DFT results

When the Si(NHSiH3)(NH2)2-NH2 + H3O⁺ acid hydrolysis reaction in water (Si–N cleavage, silicon nitride cluster model) (explicit solvation by 3 further H2O, 1 mol dm⁻³ etchant, by an associative mechanism) is calculated with ωB97M-V/SMD//B3LYP-D4 (remark: this method missed its lab check), the electronic energy of the pre-reaction complex with respect to the separated reactants is -87.3 kJ/mol, the electronic energy ΔE of the first TS (formation of the silicon-oxygen bond) with the isolated reactants as zero is -78.3 kJ/mol, the electronic energy of adduct IM1 with respect to the separated reactants is -95.5 kJ/mol, the ΔE(TS2, H transfer) relative to separated reactants is -82.6 kJ/mol, the electronic energy of the second reaction intermediate (adduct) measured from the reactants at infinite separation is -85.1 kJ/mol and the TS3 electronic energy relative to the sum of the isolated reactant energies (2-fold H transfer) is -79.7 kJ/mol.
We ran HSE06 on r2SCAN geometries on the 24 In atoms in low-density amorphous structure of InGaZnO4 at 4.75 grams per cubic centimetre (defect-free quenched configuration #1) (remark: such values missed their lab check, which had only other elements; a learned potential made the glass) and found that its average absolute nuclear quadrupole coupling constant C_Q of ¹¹⁵In across all sites is 281 MHz, its mean absolute ¹¹⁵In quadrupolar coupling constant C_Q over the 18 sites coordinated by 5 O atoms is 282 MHz and its mean absolute ¹¹⁵In quadrupolar coupling constant C_Q over the 4 sites coordinated by 6 O atoms is 249 MHz.
When a vacancy on the silicon sublattice in zinc-blende Si0.5Ge0.5 (an ordered alloy, charge -1, spin 3/2, about Td symmetry, nucleus: Ge with 4 Si at 2.40 to 2.41 Å, 4.07 Å from the atom with the most spin, mean of 12 alike) is calculated with DD-PBE0 on HSE06 geometries, the spin density integrated over the atom's Voronoi cell is 0.033 electrons.
We ran scalar-relativistic ωB97M-V on an isolated neutral Ir–Ir atom pair (lowest state identified, atoms colliding head-on, vs. initial relative kinetic energy) (remark: not checked against measurements) and found that its distance of closest approach at 1000 eV is 0.775 angstrom and its distance of closest approach at 3000 eV is 0.587 angstrom.
We ran r2SCAN meta-GGA on an O atom (bonded to 4 In; 2.91 Å from the defect) at an O vacancy holding one H (charge +1; as H on metal; the missing O was bonded to 2 In and 2 Ga; nearest metals Ga at 2.0 Å, In at 2.1 Å, Ga at 2.3 Å, In at 2.7 Å and Ga at 3.3 Å) in amorphous In-Ga mixed oxide with a molar In-to-Ga ratio of 3:1 (remark: not checked against measurements; a learned potential made the glass; without the cell's charged background, about 0.2 eV higher per unit of positive charge; with the core hole its sign may differ) and found that its initial-state O 1s core-level shift (CLS) from the mean O binding energy in the defect-free film is 0.30 eV and its defect-induced initial-state shift in the O 1s binding energy of the same atom is 0.11 eV.
When Ru_3 cluster on uncovered β-Mo2N(001) (most stable configuration found, no reaction with the surface) is calculated with RPBE (remark: the same calculation in r2SCAN+rVV10 missed its lab check; rests on an intact structure that is metastable against reacting with the surface), the E_b/n relative to isolated adatoms (positive = attractive) is 0.07 eV, the detachment energy of one atom to an isolated adatom is 0.46 eV, the formation energy per atom relative to the bulk metal is 1.41 eV and the energy released per atom on forming the adsorbed cluster from free gas-phase atoms (positive if exothermic) is 4.57 eV.
When the etch step *Co + *I → CoI(g) (the Co is an adatom, and takes I from the terrace) on I-covered Co(0001) (1.2 I atoms per nm² on the terrace) (A = 0.84 nm² per surface cell) is calculated with transition-state theory on RPBE//r2SCAN+rVV10 (remark: not checked against measurements; a higher saddle may lie on the way; the products lie above the transition state), the log10[k(25 °C)/s⁻¹] for crossing the barrier is 10.4, the log10[k(250 °C)/s⁻¹] for crossing the barrier is 11.3 and the log10[k(600 °C)/s⁻¹] for crossing the barrier is 11.8.
We ran scalar-relativistic MP2 on a single gas-phase pair of neutral Ge and Tl atoms (spin treatment: unrestricted, state: lowest found) (remark: unlike r2SCAN's) and found that its N_α − N_β at R = 2 Å is 1.
When a surface Hf atom (bonded to 6 O, and to F of the adsorbate; 1.9 Å below the adsorbate-free surface's top heavy atom) beside intact adsorbed SF6 on OH-terminated m-HfO2(-111) (terminal OH: 2.3 nm⁻², bridging OH: 2.3 nm⁻²) (coverage 0.76 × 10¹⁴ cm⁻²) is calculated with r2SCAN ΔSCF on r2SCAN+rVV10 geometries (remark: its lab check passed, but had no case like this; its calibration, in a metal, may not carry over; less sure for a transition metal in a compound), the Hf 4f7/2 binding energy (referenced to the vacuum level of the adsorbate-free surface, calibrated to one measured line) is 21.24 eV.
We ran optB88-vdW//rev-vdW-DF2 on dissociation of adsorbed AlH2(N(CH3)2) into adsorbed AlH(N(CH3)2) and an adsorbed H atom on the Al/Co-terminated (110) surface of CoAl (remark: this method puts whole depositions too far uphill) and found that its reaction energy with each species adsorbed separately is -0.15 eV.
We ran HSE06//r2SCAN+rVV10 on the reaction HF(g) → HF(surface, split or whole) on HF/a-Al2O3 (coverage 14.4 nm⁻², clean starting surface) (A = 1.11 nm² per surface cell) (remark: not checked against measurements; a rebuilt layer, which a real surface needn't reach; one patch of a glass that a learned potential made; the slab may be too thin) and found that its avg. reaction energy, zero to current coverage is -1.26 eV and its average reaction energy from 9.9 per nm² to this coverage is -1.00 eV.
We ran r2SCAN meta-GGA on V_O + H near the interface of a-Al2O3 on bixbyite In2O3(001) (4.7 Å past interface 1 into the bixbyite In2O3) (remark: one site in one model; the passivant doesn't stay bonded at the defect; its depth differs with its charge; this method missed its lab check) and found that its O-H bond length, charge state +3 is 0.970 angstrom, its ν̃_harm(O-H), charge state +3 is 3660 1/cm, its anharmonic O-H stretch wavenumber, charge state +3 is 3473 1/cm, its harmonic O-D stretching-mode wavenumber in the +3 charge state is 2665 1/cm and its anharmonic O-D stretching frequency, charge state +3 is 2565 1/cm.